Simulation summary

Calculations on BiInO4 (Cmmm) with DFT-r2SCAN yield an In 5p orbital occupancy per atom of 0.7, a mean energy of the filled indium 5p states measured from the Fermi level of -2.97 eV, an O 2p orbital occupancy per atom of 4.9 and a mean energy of the filled oxygen 2p states measured from the Fermi level of -2.04 eV.